Calculations on an O atom (bonded to 1 In, 1 Ga and 2 Zn; 3.80 Å from the defect) at an O vacancy (charge 0; the missing O was bonded to 1 In, 1 Ga and 2 Zn; nearest metals Zn at 1.4 Å, Zn at 1.7 Å, In at 2.3 Å, Ga at 2.7 Å and Ga at 3.1 Å) in InGaZnO$_4$ quenched into the amorphous state at 3 K ps⁻¹ with LAK on r2SCAN geometries (remark: such values missed their lab check; a learned potential made the glass; includes a lasting rearrangement of the glass; the sign means little, as η is near 1) yield a NQCC C_Q for ¹⁷O of 1.84 MHz.